| Crystal | Space group | Case | Method | Remark | Energy of substitution [eV] |
|---|---|---|---|---|---|
| SrTi₂Nb₂O₆ | #65 | N incorporated on the O sublattice (N_O) (3-fold site), 1 out of 18 | r2SCAN | doubtful: it includes the strain energy of another functional's geometry | 3.20 |
| Zr₂TiSn | #123 | Hf incorporated on the Zr sublattice (Hf_Zr), 1 out of 16 | r²SCAN+SOC | doubtful: it includes the strain energy of another functional's geometry | 0.18 |
| V₇Pt | #229 | Cu incorporated on the Pt sublattice (Cu_Pt), 1 out of 4 | PBEsol | - | 2.24 |
| Fe2P-type dicobalt phosphide | - | Au incorporated on the Co sublattice (Au_Co) (4-fold site), 1 out of 18 | rMS-RPBEl | doubtful: it includes the strain energy of another functional's geometry | 2.08 |
| RhPt₃Al₄ | #146 | Ir incorporated on the Pt sublattice (Ir_Pt), 1 out of 12 | MS1 | doubtful: it includes the strain energy of another functional's geometry | 0.74 |
| Ta₃B₄ | #71 | O incorporated on the B sublattice (O_B) (9-fold site), 1 out of 20 | r2SCAN | - | -0.22 |
| BeCdGeO4 | I-4 | Bi substituting for Ge, 1 in 5 | r2SCAN | - | 4.08 |
| Ba₂GeSe₄ | #11 | S incorporated on the Se sublattice (S_Se) (site 2 of 3), 1 out of 16 | r2SCAN | - | -0.10 |
| chalcopyrite copper indium sulfide | - | Be incorporated on the Cu sublattice (Be_Cu), 1 out of 8 | LDA | doubtful: it includes the strain energy of another functional's geometry | -0.17 |
| Mn₂AuS₄ | #227 | Ag incorporated on the Au sublattice (Ag_Au), 1 out of 4 | PET-OMat-S (machine-learned potential) | - | -0.23 |
| ordered Cs₀.₇₅Rb₀.₂₅Br | #139 | Ba incorporated on the Rb sublattice (Ba_Rb), 1 out of 5 | HSE06 | doubtful | 0.79 |
| Ba2AuInO4 | P4/mmm | Tl substituting for In, 1 in 4 | PBEsol | - | 2.81 |
| Y₂Sc₃In₂N₇ | #160 | Lu incorporated on the Sc sublattice (Lu_Sc) (site 3 of 3), 1 out of 9 | PET-MAD-S 1.6 (machine-learned potential) | - | 0.04 |
| Y₆SiS₅ | #12 | In incorporated on the Y sublattice (In_Y) (site 1 of 2), 1 out of 18 | PBEsol | - | 3.48 |
| Pb₃O₄ (lead(II,IV) oxide) | #55 | Ru incorporated on the Pb sublattice (Ru_Pb) (site 2 of 2), 1 out of 12 | HSE06 | - | 2.11 |
| β-Ga2Se3 | Cc | Ti substituting for Ga (site 2 of 2), 1 in 12 | HSE06 | doubtful: it includes the strain energy of another functional's geometry | -0.77 |
| SrLa₂S₂F₄ | #139 | Bi incorporated on the S sublattice (Bi_S), 1 out of 8 | r2SCAN | - | 5.08 |
| BaTeSe₂ | #99 | Rb incorporated on the Ba sublattice (Rb_Ba), 1 out of 8 | MACE-MPA-0 (machine-learned potential) | - | 1.81 |
| shcherbinaite (vanadium(V) oxide) | - | Fe incorporated on the vanadium sublattice (Fe_V), 1 out of 8 | r²SCAN+rVV10 | - | 5.52 |
| Cs₃Ag₂Cl₃Br₂ | #69 | I incorporated on the Cl sublattice (I_Cl) (next to 6 Cs), 1 out of 9 | MACE-MPA-0+D3(BJ) (machine-learned potential) | - | 0.56 |
| Ga6TeSe2S3 | P3m1 | Zn substituting for Ga (site 3 of 6), 1 in 18 | OFR2 | doubtful: it includes the strain energy of another functional's geometry | 0.59 |
| W3P | C2 | As substituting for P, 1 in 8 | PBEsol | - | 1.68 |
| Sn₂Si₂Ge₃ | #8 | Sb incorporated on the Si sublattice (Sb_Si) (site 2 of 4), 1 out of 12 | HSE06 | doubtful: it includes the strain energy of another functional's geometry | 0.58 |
| D019 Ti₃Sn | #194 | Al incorporated on the Sn sublattice (Al_Sn), 1 out of 6 | r²SCAN+SOC | - | 0.09 |
| BaTiO3 | C2221 | Ca substituting for Ba (site 1 of 2), 1 in 6 | HSE06 | doubtful: it includes the strain energy of another functional's geometry | 0.53 |
| ordered Sr₀.₈Ca₀.₂O | #87 | Na incorporated on the Ca sublattice (Na_Ca), 1 out of 4 | PBEsol | - | 4.34 |
| cubic perovskite BaFeO₃ | - | Sb incorporated on the Fe sublattice (Sb_Fe), 1 out of 7 | r2SCAN | doubtful | -1.36 |
| niobium indium carbide MAX phase | #194 | Al incorporated on the In sublattice (Al_In), 1 out of 8 | MACE-MPA-0 (machine-learned potential) | - | -0.21 |
| Bi2Ge3O9 | P63/m | Ir substituting for Bi, 1 in 4 | r²SCAN+rVV10 | - | 4.82 |
| Cu2ZnSnS4 | I-42m | Hf substituting for Sn, 1 in 4 | rev-vdW-DF2 | doubtful: it includes the strain energy of another functional's geometry | -3.01 |
| Mg₂Ni₃O₈ | #12 | Cl incorporated on the O sublattice (Cl_O) (next to 1 Mg and 2 Ni), 1 out of 16 | HSE06 | doubtful: it includes the strain energy of another functional's geometry | 1.17 |
| V₃Te | #223 | Ta incorporated on the vanadium sublattice (Ta_V), 1 out of 24 | r²SCAN+rVV10 | - | 0.60 |